Calculated properties

r2SCAN gives tetragonal GeSiS₄ in I4̄, #82 a theoretical band gap of 2.78 eV. HSE06 gives RbLuO2 in R-3m a theoretical band gap of 5.03 eV. G0W0 with spin-orbit coupling predicts that monoclinic BeSiBiP in Cc, #9 has a theoretical band gap of 0.88 eV. r2SCAN+U predicts that NiAlW2O8 in P1 has a theoretical band gap of 1.41 eV. DD-r2SCANH predicts that monoclinic KNO₂ in P2₁/c, #14 has a theoretical band gap of 8.00 eV. r2SCANh gives monoclinic Bi₂Te₂O₅(TeO₃)₂ a theoretical band gap of 4.04 eV. HSE06 predicts that hexagonal CaSc₉ZrO₁₅(BO₃) in P6₃/m, #176 has a theoretical band gap of 5.50 eV. HSEsol predicts that tetragonal TiGe₂O₆ in P4₂/mnm, #136 has a theoretical band gap of 3.27 eV. HSE06 gives trigonal Ca₂YbO₃ in P3̄m1, #164 a theoretical band gap of 1.17 eV. DD-r2SCANH with spin-orbit coupling predicts that orthorhombic MgCd₂O₃ in Cmc2₁, #36 has a theoretical band gap of 3.10 eV. DD-r2SCANH with spin-orbit coupling gives orthorhombic ScInS₃ in Fddd, #70 a theoretical band gap of 2.64 eV. HSE06 predicts that tetragonal Rb₂NaMnF₆ in I4/mmm, #139 has a theoretical band gap of 3.61 eV.